DFT results

[DFT (PBE)] YBiAl2O6 [I-42m] (remark: doubtful): hole eff. mass (directional harmonic avg.) = 1.576 m₀
[DFT (PBE)] NaLi2F3 [Immm]: hole eff. mass (directional harmonic avg.) = 2.371 m₀, shear modulus (VRH average) = 34.82 GPa, Young's modulus (Voigt–Reuss–Hill average) = 86.19 GPa
[DFT-LDA] CdZnCl4, sheet, +3.6% biaxial strain in its plane (remark: doubtful): hole eff. mass (directional harmonic avg.) = 1.379 m₀
[DFT (PBEsol)] cubic perovskite SrSnO3 (remark: doubtful): hole eff. mass (directional harmonic avg.) = 0.996 m₀